DFT results

O5 Rb2 Sn2 in No. 123 (-2.4% strain applied along the [100] axis) was studied in LAK, where its DOS within ~0.2 eV of EF equals 0.037 states/eV per atom.
Within PBEsol, Ag2H2OS in Pm is found to have a formation energy per atom of -0.27 eV atom⁻¹.